With ωB97M-V//r2SCAN+rVV10, we obtain for the reaction C6H15OSi* + H* → C6H16OSi at a full inhibitor layer of butyl(dimethylamino)dimethylsilane (bound by SiMe2(nBu)(NMe2) + H* → SiC6H15* + C2H7N; 2.1 per nm²) on amorphous SiO2 with 4.1 OH per nm² (1.45 nm² cell) (remark: r2SCAN+rVV10 missed its lab check on layers' densities and losses; a higher saddle may lie on the way; an unconfirmed saddle; one patch of a glass that a learned potential made; the saddle covers only part of the step; the slab has a lower form) an activation barrier of 2.04 eV.